Computed values

Q: What does r²SCAN give for Eu2ReC3H (Immm)?
A: The largest atomic moment is 6.42 μB, the magnetisation is 0.00 T, the size of the spin polarisation at Fermi level is 0.0 % and the lead of parallel spins over the best other order is -22 meV per magnetic atom.

Task: estimate the r²SCAN result for NaLiBa2H6 (P4/mmm).
Answer: volume 14 Å³/atom

Task: estimate the r²SCAN result for FeCoSe4 (P2/m).
Answer: largest atomic moment 1.12 μB, magnetisation 0.11 T, size of the spin polarisation at Fermi level 100 % and lead of parallel spins over the best other order 49 meV per magnetic atom

Task: estimate the r²SCANh result for CrFeZnO4 (Imma).
Answer: volume 10 Å³/atom

Task: estimate the GGA-PBE result for V4Zr2N3 (P-421m).
Answer: density 6.48 g/cm³, energy above competing phases 33 meV/atom, cohesive energy 6.62 eV/atom and states at Fermi level 0.62 per eV per atom

Task: estimate the GGA-PBE result for WKPN4 (I-4).
Answer: density 4.06 g/cm³ and cohesive energy 5.33 eV/atom

Q: What does r²SCAN give for SnNiY (P-62m)?
A: The shear modulus is 58 GPa and the Young's modulus is 147 GPa.

Task: estimate the DD-r²SCANH with spin-orbit coupling result for TlSbO2 (C2/c).
Answer: excess of the least direct gap over the band gap by DD-r2SCANH 1.13 eV